* 0.25 ML O(hcp)/Ru(0001)-(2×2), surface O atom (bonded to 3 Ru, and to Ta of the adsorbate; 0.1 Å above the adsorbate-free surface's top heavy atom) beside intact adsorbed TaF5, surface coverage 0.99 nm⁻²: r²SCAN+rVV10 shortest bond length O-Ru 2.09 Å, longest bond length O-Ru 2.13 Å, bond length O-Ta (to the adsorbate) 2.09 Å